First-principles data

transition-state theory on optB88-vdW//r2SCAN+rVV10 (no better than guessing on published processes) predicts that the initial uptake of tricarbonyl(trimethylenemethane)ruthenium after the inhibitor butanethiol (100 Pa; a layer with a one-molecule gap in each cell wherever it stays) on Pt(111) (clean) vs. a-SiO₂ (4.1 OH nm⁻²) (precursor at 10 Pa) (remark: r2SCAN+rVV10 missed its lab check on sticking probabilities; first steps on ideal surfaces, not a film's selectivity; one patch of a glass that a learned potential made; the limits are for a further step that takes 1 s or no time; the reference surface relaxed to a lower form; the slab has a lower form; this approach missed its lab check on selectivity; uptake on Pt(111) is rough) has a lower limit of log10 of the uptake rate on Pt(111) over that on SiO2 (150 °C) of -8.3, a lower limit of log10 of the uptake rate on Pt(111) over that on SiO2 (250 °C) of -6.9, a lower limit of log10 of the uptake rate on Pt(111) over that on SiO2 (350 °C) of -5.8, a upper limit of log10 of the uptake rate on Pt(111) over that on SiO2 (150 °C) of -0.7, a upper limit of log10 of the uptake rate on Pt(111) over that on SiO2 (250 °C) of 1.5 and a upper limit of log10 of the uptake rate on Pt(111) over that on SiO2 (350 °C) of 3.3.